Calculated properties

crystal & system & functional & remark & O K-edge NEXAFS peak position (5th of 5) [eV] \\
\hline
amorphous mixed oxide of indium, gallium and zinc in the atomic proportions 1:3:2 & O atom (neighbours Ga at 1.82 Å (which has 4 O), Ga at 1.86 Å (5 O), In at 2.25 Å (6 O)), defect-free, quenched sample 1, 1 eV broadening, energy scale calibrated to ZnO's measured peak & r2SCAN with a full core hole & such values missed their lab check; a learned potential made the glass & 545.1 \\
amorphous mixed oxide of indium, gallium and zinc in the atomic proportions 1:2:1 & O atom (neighbours Ga at 1.87 Å (which has 5 O), Ga at 1.88 Å (5 O), Zn at 2.01 Å (5 O)), defect-free, quenched sample 1, 1 eV broadening, energy scale calibrated to ZnO's measured peak & r2SCAN with a full core hole & such values missed their lab check; a learned potential made the glass & 545.6 \\
amorphous mixed oxide of indium, gallium and zinc in the atomic proportions 2:1:1 & O atom (neighbours Zn at 2.00 Å (which has 5 O), Zn at 2.03 Å (4 O), In at 2.11 Å (5 O), In at 2.19 Å (5 O)), defect-free, quenched sample 4, 1 eV broadening, energy scale calibrated to ZnO's measured peak & r2SCAN with half a core hole & such values missed their lab check; a learned potential made the glass & 543.3 \\
amorphous mixed oxide of indium, gallium and zinc in the atomic proportions 3:1:2 & O atom (neighbours Zn at 1.83 Å (which has 3 O), In at 2.09 Å (5 O), In at 2.11 Å (6 O); 2.98 Å from the defect) at an O vacancy (charge +2; the missing O was bonded to 2 In and 2 Zn; nearest metals Zn at 1.9 Å, In at 2.2 Å, In at 2.3 Å, Zn at 2.5 Å and In at 3.6 Å), 1 eV broadening, energy scale calibrated to ZnO's measured peak & LAK with a full core hole on r2SCAN geometries & such values missed their lab check; a learned potential made the glass & 546.2 \\
amorphous mixed oxide of indium, gallium and zinc in the atomic proportions 1:1:4 & O atom (neighbours Zn at 1.90 Å (which has 3 O), Ga at 1.93 Å (5 O), In at 2.16 Å (4 O); 2.15 Å from the defect) at an O vacancy (charge +2; the missing O was bonded to 1 In and 3 Zn; nearest metals In at 1.6 Å, Zn at 2.5 Å, Zn at 2.5 Å, Zn at 2.7 Å and Ga at 3.0 Å), 1 eV broadening, energy scale calibrated to ZnO's measured peak & r2SCAN with a full core hole & such values missed their lab check; a learned potential made the glass & 544.1 \\
low-density a-InGaZnO$_4$ (ρ = 4.75 g/cm³) & O atom (neighbours Ga at 1.88 Å (which has 4 O), Ga at 2.03 Å (5 O), In at 2.22 Å (5 O), In at 2.27 Å (5 O)), defect-free, quenched sample 3, 1 eV broadening, energy scale calibrated to ZnO's measured peak & r2SCAN with a full core hole & such values missed their lab check; a learned potential made the glass & 544.1 \\
amorphous mixed oxide of indium, gallium and zinc in the atomic proportions 5:1:6 & O atom (neighbours Zn at 2.12 Å (which has 4 O), In at 2.13 Å (5 O), In at 2.16 Å (5 O), Zn at 2.17 Å (5 O); 2.27 Å from the defect) at an O vacancy (charge +2; the missing O was bonded to 1 In and 3 Zn; nearest metals Zn at 2.0 Å, In at 2.3 Å, Zn at 2.4 Å, Zn at 2.5 Å and In at 3.6 Å), 1 eV broadening, energy scale calibrated to ZnO's measured peak & r2SCAN with half a core hole & such values missed their lab check; a learned potential made the glass & 546.3 \\
amorphous Ga2O3 & O atom (of a hydroxyl; neighbours Ga at 1.96 Å (which has 4 O), Ga at 2.15 Å (6 O), Ga at 2.25 Å (5 O); H at 0.979 Å; 0.98 Å from the defect) at interstitial H (charge +1; as a hydroxyl; nearest metals Ga at 2.5 Å, Ga at 2.7 Å, Ga at 2.8 Å, Ga at 2.8 Å and Ga at 2.8 Å), 1 eV broadening, energy scale calibrated to ZnO's measured peak & r2SCAN with half a core hole & such values missed their lab check; a learned potential made the glass & 545.8 \\
amorphous In-Ga-Zn oxide (In:Ga:Zn = 4:2:3) & O atom (neighbours Ga at 1.82 Å (which has 4 O), In at 2.06 Å (5 O), In at 2.15 Å (5 O)), defect-free, quenched sample 4, 1 eV broadening, energy scale calibrated to ZnO's measured peak & LAK with a full core hole on r2SCAN geometries & such values missed their lab check; a learned potential made the glass & 547.1 \\
amorphous mixed oxide of indium, gallium and zinc in the atomic proportions 1:1:2 & O atom (neighbours Ga at 1.88 Å (which has 5 O), Zn at 1.92 Å (4 O), In at 2.10 Å (5 O)), defect-free, quenched sample 1, 1 eV broadening, energy scale calibrated to ZnO's measured peak & LAK with a full core hole on r2SCAN geometries & such values missed their lab check; a learned potential made the glass & 544.1 \\
amorphous In-Ga oxide (In:Ga = 3:1) & O atom (neighbours Ga at 1.84 Å (which has 4 O), In at 2.10 Å (6 O), In at 2.17 Å (6 O); 2.51 Å from the defect) at an O vacancy (charge 0; the missing O was bonded to 1 In and 2 Ga; nearest metals Ga at 1.5 Å, In at 1.9 Å, Ga at 2.4 Å, Ga at 2.7 Å and Ga at 3.5 Å), 1 eV broadening, energy scale calibrated to ZnO's measured peak & LAK with a full core hole on r2SCAN geometries & such values missed their lab check; a learned potential made the glass & 546.9 \\
amorphous mixed oxide of indium, gallium and zinc in the atomic proportions 4:1:1 & O atom (neighbours Ga at 1.85 Å (which has 4 O), In at 2.16 Å (6 O), In at 2.16 Å (5 O); 2.09 Å from the defect) at an O vacancy (charge +2; the missing O was bonded to 2 In and 1 Ga; nearest metals In at 2.1 Å, In at 2.2 Å, Ga at 2.2 Å, In at 3.2 Å and In at 3.9 Å), 1 eV broadening, energy scale calibrated to ZnO's measured peak & LAK with a full core hole on r2SCAN geometries & such values missed their lab check; a learned potential made the glass & 545.4 \\
amorphous InGaO_x (In/Ga = 1/1) & O atom (neighbours Ga at 1.88 Å (which has 5 O), Ga at 1.89 Å (4 O), In at 2.17 Å (5 O)), defect-free, quenched sample 1, 1 eV broadening, energy scale calibrated to ZnO's measured peak & r2SCAN with half a core hole & such values missed their lab check; a learned potential made the glass & 545.9 \\